Crystal, Space group, System, Theory, Result
Ca3Ir2Zn3(001) surface, "Cmcm, No. 63", 22.2 Å film, hybrid DFT (HSE06), density of states within about 0.2 eV of the Fermi level 0.246 states/eV per atom
HfNb2P, "Cmcm, No. 63", "substitutional molybdenum on the hafnium site (MoHf), 1 in 6", hybrid DFT (HSE06), density of states within about 0.4 eV of the Fermi level 0.319 states/eV per atom
BaAl2Te4(100) surface, "P4/nbm, No. 125", 4.2 Å film, GW (G0W0@PBEsol), computed smallest direct gap 4.236 eV
SrHfPt(100) surface, "P4/nmm, No. 129", 4.7 Å film, MS0, work function 2.35 eV
PbClI, P4/nmm, "(100) surface, 7.1 Å film", DFT (PBEsol), surface energy 0.17 J/m²
CsKAgSb(110) surface, "Ama2, No. 40", 10.2 Å film, DFT (PBEsol), electron affinity 1.51 eV
Ti3Cu, Pm-3n, "neutral B interstitial, 32-atom cell", HISS, density of states within about 0.4 eV of the Fermi level 0.585 states/eV per atom
Y4O, Pm-3m, -, DFT (PBEsol), density of states within about 0.4 eV of the Fermi level 1.117 states/eV per atom